Simulation summary

Calculations on a neutral Mg-site vacancy (11-fold site) in Sn2Mg5 [C2/c] (Mg-rich case, periodic cell with 28 atoms) with r2SCAN+SOC (remark: doubtful: it includes the strain energy of another functional's geometry) yield a formation enthalpy of 0.18 eV.

With PBEsol, we obtain for Al5Ti2 [C2/m] a density of electronic states g(E) within roughly 0.2 eV on either side of the Fermi level of 0.581 states/eV per atom.

With PBEsol+D4, we obtain for the (100) surface of UBiTe [P4/nmm] (4.3 Å film) a density of electronic states g(E) within roughly 0.2 eV on either side of the Fermi level of 2.600 states/eV per atom, an electron spin polarization in an energy window around EF of 94.96 % and a largest single-site spin moment (m_max) of 2.484 μB.

Calculations on a sheet of HfTi2Te6 [P-31m] (1 layer) with r2SCAN+D3(BJ) yield a mean nearest-neighbor separation of 2.794 angstrom, a height difference Δz between the highest and lowest atoms of 3.435 angstrom and a lattice parameter along the a axis of 6.668 angstrom.

Calculations on a neutral Pd-site vacancy (site 3 of 7) in BiCuPd14 [Amm2] (relative to the pure elements, supercell of 32 atoms) with r2SCAN yield a formation enthalpy of 1.01 eV.

Calculations on a neutral Se antisite on the Te site in ordered ScTe0.25Se0.75 [Pmmm] (relative to the pure elements, supercell of 32 atoms) with HSE06 (remark: doubtful: it includes the strain energy of another functional's geometry) yield a formation enthalpy of -1.08 eV.

Calculations on Al4CuCo3 [P2/m] with PBEsol yield a lowest zone-center optical phonon frequency (negative if imaginary) of 98.89 1/cm.

Calculations on a Cu-on-Pt substitution in PtRhWV [Pmmm] (1 out of 8) with HSE06 yield a substitution energy of 1.94 eV.